Simulation summary

Calculations on two-step (AB) thermal ALD of Ru on single-crystal Ru(0001), A = Ru(CO)5, B = NH3 (doses: 10 Pa for 2 s then 100 Pa for 10 s, with 5 s purges) with a mean-field microkinetic model on optB88-vdW//rev-vdW-DF2 (worse than guessing on published processes) (remark: this model missed its lab check; the model has no sink for the precursor's carbon, so any that stays limits growth; unlimited, CVD-like growth from an endless supply of gas) yield a net Ru growth per cycle (100 °C) of 5.5 atoms/nm².